Computed values

formula  case  method  remark  result
bare Mo(110)  reaction SiMe3(NEt2) → C7H18NSi* + H* (by C-H scission; SiMe3(NEt2) = (diethylamino)trimethylsilane), 1.12 nm² cell  RPBE//r2SCAN+rVV10  r2SCAN+rVV10 missed its lab check on barriers  activation barrier from the adsorbed state 0.52 eV; energy of the transition state with respect to the separated reactants 1.46 eV
clean Si(001)-2×1  reaction C2H4(g) → C2H4* (addition to dangling bonds; one C atom bonds to each site) at neighbouring atoms of two dimers in one row (bare Ge and bare Ge), 2.36 nm² cell  HSE06-D3(BJ)//r2SCAN+rVV10  r2SCAN+rVV10 missed its lab check on barriers; a state with two lone dangling bonds may have a lower, spin-polarized form  activation energy from the adsorbed state 0.32 eV; E$_{TS}$ − E(separated reactants) -0.43 eV; E$_{a}$,rev 0.98 eV
amorphous Al2O3 with 7.2 OH per nm²  reaction O-H* + Mo(NtBu)2(NMe2)2 → O-Mo(NtBu)2(NMe2)* + HNMe2 (Mo(NtBu)2(NMe2)2 = bis(tert-butylimido)bis(dimethylamido)molybdenum) at a full inhibitor layer of aniline (bound by aniline + OH* → C6H6N* + H2O; 4.5 per nm²), 1.11 nm² cell  ωB97M-V//r2SCAN+rVV10  not checked against measurements; a surface atom is drawn up, over an unknown barrier; crowded by its periodic images; from a constrained structure, not a true saddle; one patch of a glass that a learned potential made; the slab has a lower form  activation barrier from the adsorbed state 10.02 eV
amorphous SiO$_{2}$ with a surface OH concentration of 4.1 × 10¹⁴ cm⁻²  etch step (*O)SiCl3 + HCl(g) + H2O(g) → *OH + H2O(g) + SiCl4(g) (HCl breaking the last Si-O back bond, with H2O as the proton's relay; once the site has reacted with 2 HCl), at the Si that starts bonded to O at 1.61, Cl at 2.01, Cl at 2.03 and Cl at 2.04 Å, whose 1.61 Å bond breaks, 1.45 nm² cell  HSE06-D3(BJ)//r2SCAN+rVV10 with a ωB97M-V cluster correction  r2SCAN+rVV10 missed its lab check on barriers; a proton is already shared or passed in the adsorbed state; one patch of a glass that a learned potential made; one site of one small amorphous model; the surface is metastable, as it has a lower form  activation energy from the adsorbed state 1.23 eV; overall energy barrier (largest increase from any state to a subsequent one, including desorption) 1.30 eV
otherwise hydrogen-terminated Ge(110) surface  reaction Br* + H* → HBr(g) (recombinative desorption) at two bonded surface atoms (Ge-Br and Ge-H), 1.36 nm² cell  HSE06-D3(BJ)//r2SCAN+rVV10  r2SCAN+rVV10 missed its lab check on barriers  activation energy 2.02 eV; barrier for the back reaction of the adsorbed products 0.07 eV; overall energy barrier including desorption (largest rise from any state to a later one) 2.35 eV
hydrogen-passivated (2×1) reconstruction of the silicon (001) surface, outside the reaction site  reaction SnH4(g) → SnH3* + H* (dissociative adsorption) at the two atoms of one dimer (bare Si and bare Si), 2.36 nm² cell  rev-vdW-DF2//r2SCAN+rVV10  r2SCAN+rVV10 missed its lab check on barriers; a lower path may exist  activation energy from the adsorbed state 0.02 eV; E$_{TS}$ − E(separated reactants) -0.46 eV; E$_{a}$,rev 2.02 eV
clean Cu(111)  reaction Hf(OiPr)4 → C12H27HfO4* + H* (by C-H scission; Hf(OiPr)4 = tetraisopropoxohafnium), 1.48 nm² cell  r2SCAN+rVV10  this method missed its lab check on barriers  activation barrier from the adsorbed state 0.97 eV; energy of the transition state with respect to the separated reactants -1.02 eV
amorphous HfO$_{2}$ with 6.7×10¹⁴ OH/cm²  reaction O-H* + Ru(EtCp)(NC4H4) → O-Ru(NC4H4)* + EtCpH (Ru(EtCp)(NC4H4) = (ethylcyclopentadienyl)(pyrrolyl)ruthenium), 1.19 nm² cell  HSE06-D3(BJ)//r2SCAN+rVV10  r2SCAN+rVV10 missed its lab check on barriers; one patch of a glass that a learned potential made  activation barrier from the adsorbed state 2.76 eV; energy of the transition state with respect to the separated reactants 0.64 eV
β-Si3N4(0001) with 6.0 OH and 6.0 NH per nm²  reaction Hacac → acac* + H* (by O-H scission, opening one of the surface's Si-N bonds; Hacac = acetylacetone (enol)), 1.50 nm² cell  ωB97M-V//r2SCAN+rVV10  r2SCAN+rVV10 missed its lab check on barriers; the slab has a lower form  activation barrier from the adsorbed state 2.10 eV; energy of the transition state with respect to the separated reactants 1.25 eV
bare TiN(100) slab  reaction MoOF4 → MoOF3* + F* at a full inhibitor layer of acetylacetone (enol) (bound by Hacac → C5H7O2* + ½ H2; 3.4 per nm²), 1.78 nm² cell  r2SCAN+rVV10  not checked against measurements; its electronic state is in doubt; the adsorbed precursor is ionized, so this holds only at about one per cell  activation barrier from the adsorbed state 1.45 eV
hydrogen-covered Si(001)-(2×1) surface, apart from the reaction site, with one gallium atom in the nearest equivalent top-layer site that has no bond to the reaction site  reaction Si2H6(g) → SiH3* + SiH3* (dissociative adsorption) at the two atoms of one dimer (bare Si and bare Si), no H on Ga, 2.36 nm² cell  rev-vdW-DF2//r2SCAN+rVV10  r2SCAN+rVV10 missed its lab check on barriers  activation energy from the adsorbed state 0.62 eV; E$_{TS}$ − E(separated reactants) 0.07 eV; E$_{a}$,rev 2.58 eV; max(E$_{j}$ − E$_{i}$) over all states i and later states j of the reaction path 0.62 eV
bare β-Ga$_{2}$O$_{3}$(010)  reaction SiMe3(NMe2) → SiMe3* + NMe2* (dissociative adsorption), 1.37 nm² cell  RPBE//r2SCAN+rVV10  r2SCAN+rVV10 missed its lab check on barriers  activation energy from the adsorbed state 1.11 eV; E$_{TS}$ − E(separated reactants) 0.78 eV; E$_{a}$,rev 2.03 eV